First-principles data

tetragonal FeCs$_{3}$O$_{4}$ [I4/mmm]
functional: PET-OMat-S (machine-learned potential)
elastic constant C44: 3.43 GPa
Poisson's ratio (Hill average): 0.358

tetragonal Cu$_{3}$Ni$_{12}$Co [P4/mmm]
functional: PET-OMat-S (machine-learned potential)
elastic constant C44: 122.7 GPa
Poisson's ratio (Hill average): 0.309
longitudinal speed of sound in a polycrystal: 5.809 km/s
transverse speed of sound in a polycrystal: 3.052 km/s
elastic Debye temperature: 458.0 K